First-principles data

PbSe (lead selenide) (#164) was studied in M06-SX, where its theoretical gap between filled and empty levels equals 0.189 eV. The neutral N vacancy (site 3 of 5) in Al5InN5P (#8) (36-atom cell) was studied in N12, where its theoretical gap between filled and empty levels equals 0.000 eV. Within PBEsol, a substitutional Pt impurity at the Ru site in RuLaBa2O6 (#148) (1 in 4) (remark: not the ground state) is found to have a theoretical gap between filled and empty levels of 0.000 eV. A substitutional Ag impurity at the Se site in beta-gallium selenide (1 in 16) was studied in DD-r²SCANH, where its theoretical gap between filled and empty levels equals 0.000 eV. Within PBEsol, Cr substituting for Mg (4-fold site) in Mg2SiO4 (Cmc21) (1 in 12) is found to have a theoretical gap between filled and empty levels of 1.467 eV. A substitutional Pr impurity at the La site in pyrochlore lanthanum stannate (1 in 8) was studied in HSE06, where its theoretical gap between filled and empty levels equals 3.472 eV, its net spin moment of the cell equals 2 μB and its largest spin moment on one atom equals 1.888 μB. Within PBEsol, a substitutional Cr impurity at the Te site (site 3 of 3) in alpha-arsenic telluride (#12) (1 in 18) (remark: doubtful: the moment doesn't fit the electron count, so bands are partly filled on this k-mesh) is found to have a theoretical gap between filled and empty levels of 0.000 eV. V substituting for Ti in Mg2ZrTiO6 (P4mm) (1 in 4) was studied in DD-RSH-CAM, where its theoretical gap between filled and empty levels equals 7.365 eV, its net spin moment of the cell equals 1 μB and its largest spin moment on one atom equals 0.837 μB.